formula & space group & case & theory & remark & result \\
\hline
cubic V-Mn-Fe-Co compound VMnFeCo(110) & F-43m, #216 & 8.0 Å thin film & DFT-PBEsol & doubtful & theoretical band gap 0.00 eV \\
rhombohedral Ga2PbBr6 (gallium lead bromide) & R3, #146 & - & HSE06+D3(BJ) & - & theoretical band gap 3.41 eV \\
monoclinic Fe-Pd-Pt compound FePd3Pt & Cm, #8 & - & DFT (r2SCAN) & - & mean distance from Pt to its 12 nearest neighbours 2.743 Å; mean distance from Pd to its 12 nearest neighbours 2.746 Å \\
cubic Ba2FeNbO6 (barium iron niobium oxide) & Fm-3m, #225 & - & SCAN0 & not the ground state & net magnetic moment 0.50 μB per atom \\
trigonal HgZn2Se3 (mercury zinc selenide) & P3m1, #156 & Zn-site In (InZn) (site 4 of 4), 1 of 12 replaced & DFT (r2SCAN) & - & lattice constant a 4.132 Å; lattice constant c 20.63 Å; mean distance from the doped site to its 4 nearest neighbours 2.700 Å; change in volume per atom 2.178 % \\
tetragonal CuSO4(101) & P-42c, #112 & 11.8 Å thin film & DFT (r2SCAN) & doubtful: it includes the strain energy of another functional's geometry & surface energy 0.09 J/m² \\
cubic Cr-Mo-Fe-Rh compound Cr3MoFe16Rh4 & P-43m, #215 & - & DFT (r2SCAN) & doubtful & density 8.283 g/cm³; mean distance to the nearest neighbour 2.519 Å; lattice constant a 6.784 Å; mean distance from Cr to its 16 nearest neighbours 2.842 Å; mean distance from Mo to its 16 nearest neighbours 2.847 Å \\
monoclinic Ta2SnO6 (tantalum tin oxide) & C2/c, #15 & Sn-site Nb (NbSn), 1 of 4 replaced & DFT (LDA) & - & net spin moment of the cell 2.998 μB; largest spin moment on one atom 1.811 μB \\
triclinic MgBi2F12 (magnesium bismuth fluoride) & P-1, #2 & two-dimensional crystal, thickness 1 layer & DFT (LDA) & - & ionization potential 10.41 eV \\
Au3Sb2 & - & (0001) film, about 8 Å thick, with Cu for the outermost Au & DFT (r2SCAN) & doubtful & density of states within about 0.2 eV of the Fermi level 0.424 states/eV per atom \\
orthorhombic Pt-Ag-Cu-Al compound PtAgCuAl3 & Pmm2, #25 & Cu-site Mn (MnCu), 1 of 4 replaced & BLYP & - & density of states within about 0.4 eV of the Fermi level 0.442 states/eV per atom; spin polarisation near the Fermi level -11.01 %; net spin moment of the cell 2.601 μB; largest spin moment on one atom 2.848 μB \\
rhombohedral Cd7STe6 & R3m, #160 & Cd-site Al (AlCd) (site 5 of 7), 1 of 21 replaced & DFT (r2SCAN) & - & substitution energy 0.53 eV \\
tetragonal LaCo2As2 (lanthanum cobalt arsenide) & I4/mmm, #139 & - & PET-OMat-S (machine-learned potential) & - & formation energy -0.75 eV per atom \\
Ta-Co-Sn compound Ta2Co3Sn & - & slab cut parallel to the (10-10) plane, about 13 Å thick, orientation given in the ordered crystal's axes, with nickel in place of the outermost cobalt & DFT-PBEsol & - & work function 4.55 eV \\
PbClBr & Pnma & (110) surface, 7.8 Å film & BLYP & - & ionization potential 6.54 eV \\
trigonal TlCrOsO6 (thallium chromium osmium oxide) & P312, #149 & - & PET-OMat-S (machine-learned potential) & - & bulk modulus 36 GPa \\
rhombohedral InSbSe2 & R-3m, #166 & Se-site Br (BrSe), 1 of 14 replaced & mBEEF & doubtful: it includes the strain energy of another functional's geometry & substitution energy 0.08 eV \\
orthorhombic RbAgO2 (rubidium silver oxide) & Cmcm, #63 & (100) surface, 7.0 Å thin film & hybrid DFT (HSE06) & - & surface energy 0.20 J/m² \\
tetragonal Au-Zn-In compound Au14ZnIn & P4/mmm, #123 & neutral interstitial H (H_i), 32 atoms per supercell & hybrid DFT (HSE06) & - & density of states within about 0.4 eV of the Fermi level 0.244 states/eV per atom \\
MAX-phase GaTi2N & - & Ga-site Fe (FeGa), 1 of 8 replaced & HISS & doubtful & net spin moment of the cell 2.564 μB \\
Ag2ZnSnS4 & I-42m & - & r²SCANh & - & theoretical widest gap near the Fermi level 1.284 eV; theoretical gap between filled and empty levels 1.284 eV \\
orthorhombic Hf-Ti-Al-In compound Hf6Ti6Al3In & Fmm2, #42 & - & PET-OMAD-S (machine-learned potential) & - & volume 18.5 Å³ per atom \\
orthorhombic Al2TiO5 (aluminum titanium oxide) & Cmc21, #36 & Al-site Zn (ZnAl) (site 1 of 2), 1 of 12 replaced & AK13 & - & net spin moment of the cell 1 μB; largest spin moment on one atom 0.214 μB \\
monoclinic Ag2ScYSr2S2Se4 & C2/m, #12 & - & BLYP & - & volume 25.9 Å³ per atom \\
tetragonal In3S4 (indium sulfide) & I41/amd, #141 & In-site W (WIn) (6-fold site), 1 of 12 replaced & hybrid DFT (HSE06) & doubtful: it includes the strain energy of another functional's geometry & substitution energy 0.55 eV \\
Hf3SnS4Se4 & P3m1 & Sb substituting for S (site 2 of 4), 1 in 12 & r²SCAN+D3(BJ) & - & lattice constant a 3.714 Å; lattice constant c 23.96 Å; mean distance from the doped site to its 3 nearest neighbours 2.883 Å; change in volume per atom -0.051 % \\
tetragonal Hf-Rh-Cu compound Hf5Rh4Cu & P4/mmm, #123 & neutral Cu-on-Rh antisite defect (CuRh) (next to 1 Cu, 8 Hf and 5 Rh), 40-atom host supercell, chemical potentials taken from the elemental phases & MS1 & doubtful: it includes the strain energy of another functional's geometry & formation energy 1.39 eV \\
monoclinic La-Pd-Sn compound La8PdSn2(001) & C2/m, #12 & 19.3 Å thin film & DFT-PBEsol & - & density of states within about 0.2 eV of the Fermi level 1.109 states/eV per atom \\
HfZrS2Se2 & P3m1 & Sb substituting for Se (site 4 of 4), 1 in 16 & HSE06+D3(BJ) & doubtful & net spin moment of the cell 0.000 μB; largest spin moment on one atom 0.000 μB \\
monoclinic AgCrTiS4 (silver chromium titanium sulfide) & P2/m, #10 & Cr-site Cd (CdCr), 1 of 4 replaced & DFT-PBEsol & doubtful: the moment doesn't fit the electron count, so bands are partly filled on this k-mesh & net spin moment of the cell 8.457 μB; largest spin moment on one atom 2.567 μB \\
tetragonal ordered TiIn0.5Ga0.5 & P4/mmm, #123 & neutral In vacancy (VIn), 32 atoms per supercell & r²SCAN+D3(BJ)-ATM & - & density of states within about 0.4 eV of the Fermi level 0.753 states/eV per atom \\
rhombohedral CuAgRhI6 (copper silver rhodium iodide) & R3, #146 & - & rVV10 & - & volume 31.2 Å³ per atom \\